Task: estimate the r²SCAN result for SrPd₂SbAs [P4/nmm, no. 129].
Answer: reflectance (450 nm) 29 %, reflectance (550 nm) 58 %, reflectance (633 nm) 64 % and reflectance (650 nm) 66 %

Task: estimate the r²SCAN+U shifted to the HSE06 gap result for Cs₂TlNiOF₅ [I4mm, no. 107].
Answer: refractive index at 589 nm (across c) 1.69 and refractive index at 589 nm (along c) 1.84

Q: What does r²SCAN+rVV10 give for Sn-119 Moessbauer spectrometry of CsSnBrF₂ [Cm, no. 8]?
A: The isomer shift against CaSnO3 or SnO2 (Sn) is 3.48 mm/s, the quadrupole splitting (Sn) is 1.98 mm/s, the field gradient Vzz (Sn) is -23.4 ×10²¹ V/m² and the field gradient's asymmetry (Sn) is 0.36.

Q: What does r²SCAN+U give for ZnCr(BO3)2 [R-3]?
A: The electron mass (in the ab plane) is 1.2 m_e and the electron mass (along c) is 4.5 m_e.

Task: estimate the HSE06 result for CaFe₂O₄ (monocalcium ferrite) [Pnma, no. 62].
Answer: sizes of the largest moments within atomic spheres (Fe) 4.02 μB and sizes of the largest moments within atomic spheres (O) 0.29 μB
Measurements on CaFe2O4 (Pnma) find an ordered moment of 4 μB (for Fe, 4.2 K).

Task: estimate the r²SCAN result for BaZn₃Ga₂ [C2/m, no. 12].
Answer: reflectance (450 nm) 67 %, reflectance (550 nm) 61 %, reflectance (633 nm) 61 % and reflectance (650 nm) 61 %

Q: What does r²SCAN+U give for MnAlF5 [Immm]?
A: The electron mass (along a) is 0.62 m_e, the electron mass (along b) is 0.64 m_e and the electron mass (along c) is 0.72 m_e.

Q: What does r²SCAN give for Y2Ge3 [P4/mbm]?
A: The formation energy is -0.75 eV/atom.

Q: What does HSE06 give for Na2SrCeBr8 [P2/m]?
A: The calculated least direct gap is 1.71 eV, the calculated band gap with spin-orbit coupling is 1.51 eV and the calculated least direct gap with spin-orbit coupling is 1.51 eV.

Task: estimate the r²SCAN+rVV10 result for Li₃PmHo₂Te₆ [C2/m, no. 12].
Answer: electron effective mass 0.39 m_e

Q: What does r²SCAN give for ThCu₄Si₃ [P4/mmm, no. 123]?
A: The interband ε2 (0.5 eV) is 44, the interband ε2 (0.75 eV) is 31, the interband ε2 (1 eV) is 22, the interband ε2 (1.25 eV) is 15, the interband ε2 (1.5 eV) is 12 and the interband ε2 (2 eV) is 17.

Q: What does r²SCAN+rVV10 give for C₁₀H₁₆Ga₂ [P2₁/c, no. 14]?
A: The band centre from the valence band top (filled shells, H 1s) is -5.42 eV.

Task: estimate the r²SCAN result for Ba₂RhPtIn₄ [Amm2, no. 38].
Answer: mean Bader basin volume (Ba) 27.7 Å³, mean Bader basin volume (Rh) 24.5 Å³, mean Bader basin volume (Pt) 27.6 Å³ and mean Bader basin volume (In) 26.3 Å³

Task: estimate the r²SCAN+rVV10 result for Sn-119 Moessbauer spectrometry of C₂₀H₂₄Cl₆Sn₂ [P-1, no. 2].
Answer: isomer shift against CaSnO3 or SnO2 (Sn) 1.40 mm/s, quadrupole splitting (Sn) 2.00 mm/s, field gradient Vzz (Sn) -24.0 ×10²¹ V/m² and field gradient's asymmetry (Sn) 0.18

Q: What does r²SCAN give for Zr2VGa2 [P4/mbm]?
A: The magnetic moment is 0.00 μB/atom.

Task: estimate the r²SCAN result for Sc₄AsSe₄ [I4/m, no. 87].
Answer: formation energy -1.81 eV/atom